First-principles data

According to r2SCAN+rVV10 shifted to the HSE06 gap, C20H30F6FeP (space group C2/m, #12) has an onset of direct absorption at 1 per μm of 3.92 eV, a theoretical onset above band gap of 0.66 eV, an onset of direct absorption at 10 per μm of 5.49 eV, a direct absorption at 589 nm of 0.00 per μm and an efficiency of an ideal solar cell 0.5 μm thick by direct absorption of 0.1 %.
According to r2SCAN shifted to the HSE06 gap, BaSrLaBiO6 (space group Pc, #7) has an onset of direct absorption at 1 per μm of 4.02 eV, a theoretical onset above band gap of 0.29 eV, an onset of direct absorption at 10 per μm of 4.19 eV, a direct absorption at 589 nm of 0.00 per μm and an efficiency of an ideal solar cell 0.5 μm thick by direct absorption of 0.0 %.
At the r2SCAN shifted to the HSE06 gap level, Ba3Y2O5Br2 (space group I4/mmm, #139) shows an onset of direct absorption at 1 per μm of 5.90 eV, a theoretical onset above band gap of 0.70 eV, an onset of direct absorption at 10 per μm of 6.32 eV, a direct absorption at 589 nm of 0.00 per μm and an efficiency of an ideal solar cell 0.5 μm thick by direct absorption of 0.0 %.
At the r2SCAN+rVV10 shifted to the HSE06 gap level, MgAl2Te2Se2 (space group C2, #5) shows an onset of direct absorption at 1 per μm of 3.19 eV, a theoretical onset above band gap of 0.40 eV, an onset of direct absorption at 10 per μm of 3.78 eV, a direct absorption at 589 nm of 0.00 per μm and an efficiency of an ideal solar cell 0.5 μm thick by direct absorption of 2.8 %.
According to r2SCAN+rVV10 shifted to the HSE06 gap, C24H22K2O12P4 (space group P-1, #2) has an onset of direct absorption at 1 per μm of 3.93 eV, a theoretical onset above band gap of 0.01 eV, an onset of direct absorption at 10 per μm of 3.96 eV, a direct absorption at 589 nm of 0.00 per μm and an efficiency of an ideal solar cell 0.5 μm thick by direct absorption of 0.1 %.
At the r2SCAN+U shifted to the HSE06 gap level, CaCo2(PO4)2 (space group P-1, #2) shows an onset of direct absorption at 1 per μm of 5.16 eV, a theoretical onset above band gap of 0.33 eV, an onset of direct absorption at 10 per μm of 6.40 eV, a direct absorption at 589 nm of 0.00 per μm and an efficiency of an ideal solar cell 0.5 μm thick by direct absorption of 0.0 %.
According to r2SCAN shifted to the HSE06 gap, Ca3HfSi2O9 (space group P2_1/c, #14) has an onset of direct absorption at 1 per μm of 6.72 eV, a theoretical onset above band gap of 0.29 eV, an onset of direct absorption at 10 per μm of 7.21 eV, a direct absorption at 589 nm of 0.00 per μm and an efficiency of an ideal solar cell 0.5 μm thick by direct absorption of 0.0 %.
According to r2SCAN shifted to the HSE06 gap, Sr2CuO2(CO3) (space group I4/m, #87) has an onset of direct absorption at 1 per μm of 3.40 eV, a theoretical onset above band gap of 0.64 eV, an onset of direct absorption at 10 per μm of 3.43 eV, a direct absorption at 589 nm of 0.00 per μm and an efficiency of an ideal solar cell 0.5 μm thick by direct absorption of 1.3 %.
According to r2SCAN shifted to the HSE06 gap, NaCd2AlO4 (space group I-42m) has an onset of direct absorption at 1 per μm of 3.15 eV, a theoretical onset above band gap of 0.35 eV, an onset of direct absorption at 10 per μm of 3.72 eV, a direct absorption at 589 nm of 0.00 per μm and an efficiency of an ideal solar cell 0.5 μm thick by direct absorption of 2.7 %.
According to r2SCAN shifted to the HSE06 gap, K2PbF6 (space group P-3m1, #164) has an onset of direct absorption at 1 per μm of 5.75 eV, a theoretical onset above band gap of 0.22 eV, an onset of direct absorption at 10 per μm of 6.06 eV, a direct absorption at 589 nm of 0.00 per μm and an efficiency of an ideal solar cell 0.5 μm thick by direct absorption of 0.0 %.
At the r2SCAN+rVV10 shifted to the HSE06 gap level, HgC4N2H4Br2 (space group C2/m) shows an onset of direct absorption at 1 per μm of 3.43 eV, a theoretical onset above band gap of 0.36 eV, an onset of direct absorption at 10 per μm of 3.55 eV, a direct absorption at 589 nm of 0.00 per μm and an efficiency of an ideal solar cell 0.5 μm thick by direct absorption of 1.4 %.
According to r2SCAN shifted to the HSE06 gap, BaAu2(SO4)4 (space group C2/m, #12) has an onset of direct absorption at 1 per μm of 3.84 eV, a theoretical onset above band gap of 0.27 eV, an onset of direct absorption at 10 per μm of 4.11 eV, a direct absorption at 589 nm of 0.00 per μm and an efficiency of an ideal solar cell 0.5 μm thick by direct absorption of 0.2 %.
According to r2SCAN shifted to the HSE06 gap, Ba3ThZr2O9 (space group P-3m1, #164) has an onset of direct absorption at 1 per μm of 5.44 eV, a theoretical onset above band gap of 0.43 eV, an onset of direct absorption at 10 per μm of 6.18 eV, a direct absorption at 589 nm of 0.00 per μm and an efficiency of an ideal solar cell 0.5 μm thick by direct absorption of 0.0 %.
At the r2SCAN shifted to the HSE06 gap level, NaLiCuH3 (space group P2_1/m, #11) shows an onset of direct absorption at 1 per μm of 3.70 eV, a theoretical onset above band gap of 0.51 eV, an onset of direct absorption at 10 per μm of 3.71 eV, a direct absorption at 589 nm of 0.00 per μm and an efficiency of an ideal solar cell 0.5 μm thick by direct absorption of 0.5 %.
According to r2SCAN+rVV10 shifted to the HSE06 gap, Rb3SiTe3 (space group C2/m, #12) has an onset of direct absorption at 1 per μm of 2.89 eV, a theoretical onset above band gap of 0.33 eV, an onset of direct absorption at 10 per μm of 3.20 eV, a direct absorption at 589 nm of 0.00 per μm and an efficiency of an ideal solar cell 0.5 μm thick by direct absorption of 5.3 %.
According to r2SCAN shifted to the HSE06 gap, CaCr2O7 (space group P2_1, #4) has an onset of direct absorption at 1 per μm of 3.75 eV, a theoretical onset above band gap of 0.04 eV, an onset of direct absorption at 10 per μm of 4.21 eV, a direct absorption at 589 nm of 0.00 per μm and an efficiency of an ideal solar cell 0.5 μm thick by direct absorption of 0.4 %.
According to r2SCAN+rVV10 shifted to the HSE06 gap, C12H8F2N2 (space group P2_1/c, #14) has an onset of direct absorption at 1 per μm of 3.31 eV, a theoretical onset above band gap of 0.21 eV, an onset of direct absorption at 10 per μm of 3.41 eV, a direct absorption at 589 nm of 0.00 per μm and an efficiency of an ideal solar cell 0.5 μm thick by direct absorption of 2.3 %.
According to r2SCAN+rVV10 shifted to the HSE06 gap, ordered SrSe0.5S0.5 (space group P4/nmm, #129) has an onset of direct absorption at 1 per μm of 3.60 eV, a theoretical onset above band gap of 0.45 eV, an onset of direct absorption at 10 per μm of 3.91 eV, a direct absorption at 589 nm of 0.00 per μm and an efficiency of an ideal solar cell 0.5 μm thick by direct absorption of 0.9 %.
At the r2SCAN+U shifted to the HSE06 gap level, MnGe2O6 (space group C2/c, #15) shows an onset of direct absorption at 1 per μm of 3.42 eV, a theoretical onset above band gap of 0.10 eV, an onset of direct absorption at 10 per μm of 3.70 eV, a direct absorption at 589 nm of 0.00 per μm and an efficiency of an ideal solar cell 0.5 μm thick by direct absorption of 1.7 %.
According to r2SCAN+U shifted to the HSE06 gap, FeIn3Ti2O10 (space group P2_1, #4) has an onset of direct absorption at 1 per μm of 3.85 eV, a theoretical onset above band gap of 0.28 eV, an onset of direct absorption at 10 per μm of 4.30 eV, a direct absorption at 589 nm of 0.00 per μm and an efficiency of an ideal solar cell 0.5 μm thick by direct absorption of 0.2 %.
At the r2SCAN+rVV10 shifted to the HSE06 gap level, Cs2LiScI6 (space group P-3m1, #164) shows an onset of direct absorption at 1 per μm of 3.54 eV, a theoretical onset above band gap of 0.27 eV, an onset of direct absorption at 10 per μm of 3.65 eV, a direct absorption at 589 nm of 0.00 per μm and an efficiency of an ideal solar cell 0.5 μm thick by direct absorption of 1.1 %.
At the r2SCAN+rVV10 shifted to the HSE06 gap level, C2H12Cl2N8O10Sr (space group P-1, #2) shows an onset of direct absorption at 1 per μm of 6.86 eV, a theoretical onset above band gap of 0.43 eV, an onset of direct absorption at 10 per μm of 7.19 eV, a direct absorption at 589 nm of 0.00 per μm and an efficiency of an ideal solar cell 0.5 μm thick by direct absorption of 0.0 %.
According to r2SCAN shifted to the HSE06 gap, Sm(SeO3)Cl (space group Pnma, #62) (remark: 4f levels left out) has an onset of direct absorption at 1 per μm of 6.11 eV, a theoretical onset above band gap of 0.07 eV, an onset of direct absorption at 10 per μm of 6.11 eV, a direct absorption at 589 nm of 0.00 per μm and an efficiency of an ideal solar cell 0.5 μm thick by direct absorption of 0.0 %.
According to r2SCAN shifted to the HSE06 gap, RbNaTeF6 (space group P312, #149) has an onset of direct absorption at 1 per μm of 5.39 eV, a theoretical onset above band gap of 0.11 eV, an onset of direct absorption at 10 per μm of 5.55 eV, a direct absorption at 589 nm of 0.00 per μm and an efficiency of an ideal solar cell 0.5 μm thick by direct absorption of 0.0 %.